According to r2SCAN meta-GGA, tetragonal ThNCl (space group P4/nmm) (face: (0 0 1)) has a share of the equilibrium shape on {001} of 64 %.

According to r2SCAN meta-GGA, ilmenite NaSbO₃ (space group R-3) (face: (0 0 1)) has a share of the equilibrium shape on {001} of 46 %.

According to r²SCAN+rVV10, tetragonal YSbTe (space group I4/mmm) (face: (0 0 1)) has a share of the equilibrium shape on {001} of 32 %.

At the r²SCAN+rVV10 level, tetragonal NdRbTe₄ (space group P4/nbm) (face: (0 0 1)) shows a share of the equilibrium shape on {001} of 20 %.